## clean Si(001)-2×1, band of the wag of SiH2 bonded to Ge and Si (mixed with the twist of SiH2 bonded to Ge and Si; one mode per cell) at the reacting site after the step Si2H6(g) → Si2H5* + H* (at the two atoms of one dimer (bare Si and bare Ge)), 2.4 nm² cell
GGA-PBEsol results
remark: not checked against measurements; the product may have lower forms; rough, from few k-points
infrared band strength per cell, summed over the two in-plane axes: 350 km/mol